DFT results

substitutional Sn on Al sites at the Σ3 (112)[1-10] STGB in CsCl-structured RuAl, 4.59 solute atoms per nm² by PBEsol + Landauer transport (remark: the same calculation in r2SCAN missed its lab check on pure metals' clean boundaries; the functionals differ widely on the added resistance; may not be converged) => change in specific resistance relative to the clean grain boundary 0.036 fΩ m², RA product 0.658 fΩ m², electron reflection coefficient R (mean) 47.4 %, Landauer–Büttiker conductance per unit area 0.7198 ×10¹⁵ S/m²
reaction H$_{2}$O* + Cl* → HCl* + OH* on the Co/Si-terminated CoSi(100) surface by RPBE//rev-vdW-DF2 (remark: not checked against measurements) => energy change of the surface reaction, each species adsorbed on its own 0.54 eV
Hf(NEtMe)4 adsorbed on Si0.5Ge0.5(100)-(2×1), with one H on each dimer atom, coverage 0.41 per nm², intact by r²SCAN+rVV10 (remark: not checked against measurements; one random arrangement of the alloy) => adsorption energy (negative if bound) -0.74 eV
In + Hf system (two neutral atoms in free space), lowest electronic state found, classical scattering by the repulsive part of the potential, Hf striking In at rest, by laboratory energy by scalar-relativistic r²SCAN (remark: not checked against measurements) => nuclear stopping cross section at 255 eV 660 eV Å², nuclear stopping cross section at 766 eV 1270 eV Å², nuclear stopping cross section at 2555 eV 2440 eV Å², nuclear stopping cross section at 7664 eV 4130 eV Å²
the reactant complex of the gas-phase abstraction ZrF4 + SiH3 → ZrF3 + SiH3F, doublet by PBE0-D3(BJ)//ωB97X-D3(BJ) (remark: not checked against measurements) => 298 K enthalpy referenced to the isolated reactants -15.9 kJ mol⁻¹
cleavage of hydrogen from surface-bound SiH$_{2}$Cl$_{2}$, with SiHCl$_{2}$ and H both staying adsorbed, on Mo$_{3}$Si(110) terminated by silicon by harmonic transition-state theory on rev-vdW-DF2 (remark: this method missed its lab check on barriers) => log10(k$_{1}$/s⁻¹), forward step, T = 200 °C 10.9, log10(k$_{1}$/s⁻¹), forward step, T = 300 °C 11.4, log10(k$_{1}$/s⁻¹), forward step, T = 400 °C 11.7, log10 γ at 300 °C, γ = reaction probability per gas-surface collision 0.0
a-InGaZnO (In:Ga:Zn = 5:1:6), Zn atom (bonded to 4 O at 1.90 to 2.01 Å) (the higher in coupling of 2 such), defect-free, quenched sample 4 by HSE06 on r²SCAN geometries (remark: such values missed their lab check; a learned potential made the glass) => C_Q(⁶⁷Zn) 15.2 MHz
InGaZnO$_{4}$ in the amorphous state, O atom (bonded to 2 In and 1 Ga; 3.83 Å from the defect) at an O vacancy (charge +2; the missing O was bonded to 2 In and 1 Ga; nearest metals In at 2.3 Å, In at 2.5 Å, Ga at 3.0 Å, In at 3.2 Å and Ga at 3.4 Å) by DFT (r2SCAN) (remark: such values missed their lab check; a learned potential made the glass) => nuclear quadrupole coupling constant C_Q of ¹⁷O 5.22 MHz, electric-field-gradient (EFG) asymmetry η 0.33
a-SiO$_{2}$/a-InGaZnO$_{4}$ interface with a nearby oxygen vacancy, 5.6 Å into the amorphous SiO2 from interface 2, at a site bonded to 2 Si by HISS (remark: one site in one model; a metastable level in HSE06; the same calculation in HSE06 missed its lab check) => (+1/0) charge transition level above the VBM of amorphous InGaZnO$_{4}$ 1.18 eV
gas-phase ligand exchange Cu(Me-amd) + AlCl3 → CuCl + Al(Me-amd)Cl2, Me-amd: N,N'-dimethylacetamidinate by ωB97X-D3(BJ) => first reactant's reacting Cu–N bond length 2.03 Å, Mayer bond order of the first reactant's reacting copper–nitrogen bond 0.94, Cu Hirshfeld charge (first reactant) 0.38 e, bond distance d(Al–Cl) (reactant 2, reacting bond) 2.07 Å, Mayer bond index for the Al-Cl bond that reacts in the second reactant 1.27, Hirshfeld charge of the aluminum atom in the second reactant 0.54 e
amorphous In-Ga oxide (In:Ga = 3:1), O atom (bonded to 3 In; 2.66 Å from the defect) at an O vacancy (charge 0; the missing O was bonded to 2 In and 1 Ga; nearest metals Ga at 1.6 Å, In at 2.0 Å, In at 2.6 Å, In at 2.9 Å and In at 3.7 Å) by DFT (r2SCAN) (remark: such values missed their lab check; a learned potential made the glass) => nuclear quadrupole coupling constant C_Q of ¹⁷O 3.66 MHz, electric-field-gradient (EFG) asymmetry η 0.73
clean (0001) face of Al$_{2}$O$_{3}$ in the alpha phase, C atom (in C2H7Si; bonded to 3 H and Si; one of 2 alike) of reacted SiHMe3 (split into C2H7Si (on Al and O) and CH3 (on Al)), coverage 0.73 per nm² by PBEsol ΔSCF on r²SCAN+rVV10 geometries (remark: its lab check passed, but had no case like this; other products may be lower) => BE(C 1s) relative to E$_{vac}$ of the surface prior to adsorption (single-line experimental calibration) 289.37 eV